Computed values

| Formula | Space group | Case | Functional | Remark | Electron band mass [m_e] |
|---|---|---|---|---|---|
| W4SSe7 | Pm | -0.5% biaxial strain in the (001) plane | PBE+D3(BJ) | doubtful | 0.44 |